{"compound": "monoclinic Ga₂AlInAs₄", "space_group": "Cm, monoclinic", "method": "DFT (r2SCAN)", "ΔE_mix vs. Cm InAl₃As₄ and Cm InGa₃As₄ [meV per atom]": 1.716}